DFT results

tetragonal CeCuSb2 [P4/nmm, tetragonal] / DFT (r2SCAN) / crystal density 7.65 g/cm^3 / energy relative to the most stable decomposition products -10 meV per atom / cohesive energy 4.02 eV atom⁻¹ / total DOS at the Fermi energy 0.48 per eV per atom
triclinic ordered GeTe0.875S0.125 [P-1, triclinic] / r²SCAN+D4 / crystal density 5.59 g/cm^3 / energy relative to the most stable decomposition products 55 meV per atom
cubic Sr3HgO [Pm-3m, cubic] / r²SCAN+rVV10 / crystal density 5.90 g/cm^3 / energy relative to the most stable decomposition products 47 meV per atom / cohesive energy 3.30 eV atom⁻¹ / total DOS at the Fermi energy 0.61 per eV per atom
triclinic Sr6BeSi6O18 [P1, triclinic] / DFT (r2SCAN) / crystal density 3.72 g/cm^3 / cohesive energy 6.10 eV atom⁻¹
triclinic InSb2Se [P-1, triclinic] / r²SCAN+rVV10 / crystal density 5.53 g/cm^3 / energy relative to the most stable decomposition products 71 meV per atom / cohesive energy 2.97 eV atom⁻¹
tetragonal pentamolybdenum trisilicide / DFT (PBEsol) / crystal density 8.34 g/cm^3 / total DOS at the Fermi energy 0.53 per eV per atom; vs measured: density 8.24 g/cm³ (tetragonal)
triclinic ordered AgCd0.5Zn1.5GaS4 [P1, triclinic] / DFT (r2SCAN) / crystal density 4.50 g/cm^3 / energy relative to the most stable decomposition products 8 meV per atom / cohesive energy 3.30 eV atom⁻¹
tetragonal gadolinium ditelluride (GdTe2) [P4/nmm, tetragonal] / DFT (r2SCAN) / crystal density 7.66 g/cm^3 / energy relative to the most stable decomposition products 29 meV per atom / cohesive energy 4.22 eV atom⁻¹ / total DOS at the Fermi energy 0.15 per eV per atom